We ran CAM-B3LYP on phosphorus incorporated on the oxygen sublattice (next to 3 Li and 3 Nb) in cation-ordered rocksalt Li3NbO4 (1 out of 16) and found that its computed gap between filled and empty levels is 4.407 eV, its net spin moment of the cell is 1 μB and its largest spin moment on one atom is 0.345 μB.

When fluorine incorporated on the oxygen sublattice (site 2 of 3) in orthorhombic Y4S3O4 [Amm2, no. 38] (1 out of 12) is calculated with r2SCAN, the computed gap between filled and empty levels is 0.000 eV.

We ran r2SCAN+D4 on a neutral native indium interstitial in monoclinic InGa2B2As5 [Cm, no. 8] (30-atom supercell) and found that its computed gap between filled and empty levels is 0.000 eV.

When tin incorporated on the gallium sublattice (4-fold site) in monoclinic Ga4VO8 [C2/m, no. 12] (1 out of 8) is calculated with HSE06, the computed gap between filled and empty levels is 1.121 eV, the net spin moment of the cell is 3 μB and the largest spin moment on one atom is 1.595 μB.